With r2SCAN, we obtain for RbCuO2 [Cmcm] a mh* along c of 1.1 m_0, an effective mass of holes in the a direction of 18 m_0 and a b-axis hole mass mh,b of 22 m_0.